Simulation summary

With RPA@PBEsol//r2SCAN+rVV10, we obtain for CH4 adsorbed on hydroxylated α-Al2O3(0001), with 15.3 bridging OH per nm² (coverage 0.73 per nm², intact) (remark: not checked against measurements) an Ead (negative values indicate attraction to the surface) of -0.10 eV.
With r2SCAN+rVV10, we obtain for CF2 adsorbed on α-cristobalite SiO2(101) with 4.9 single silanols per nm² (coverage 0.61 per nm², intact) (remark: this method missed its lab check; at best metastable, as a reacted form is lower in r2SCAN+rVV10) an Ead (negative values indicate attraction to the surface) of -0.41 eV.
With RPA+rSE@PBEsol//r2SCAN+rVV10, we obtain for AlMe2Cl adsorbed on bare Si(111), with adatoms and rest atoms (2×2) (coverage 0.65 per nm², intact) (remark: not checked against measurements; partly dissociated, with a bond stretched by over 18%; counts from the monomer, though the vapour can be largely dimers; at best metastable, as a reacted form is lower in r2SCAN+rVV10) an Ead (negative values indicate attraction to the surface) of -1.59 eV.
Calculations on a single N atom on hydroxylated monoclinic-phase HfO2(001) with a bridging OH density of 7.6 nm⁻² (θ = 0.95 nm⁻²) with r2SCAN+rVV10 (remark: not checked against measurements; a bond of the surface opens) yield an Ead (negative values indicate attraction to the surface) of -1.59 eV and an E_ads (vs. ½ N2) of 3.21 eV.